Computed values

## Au1 O2 Sc1 (R-3m, No. 166)
HSE06 hybrid DFT results
cell volume per atom: 13.8 Å³ per atom

## LaRhI (P-3m1)
r2SCAN meta-GGA results
cell volume per atom: 32.7 Å³ per atom